| Formula | Symmetry | Functional | Result |
|---|---|---|---|
| WTi₃Si₄ | Pm | PBEsol | density of states within about 0.2 eV of the Fermi level 0.565 states/eV per atom |
| GeSi₅C₆ | P3m1 | PBEsol | formation energy -0.16 eV/atom |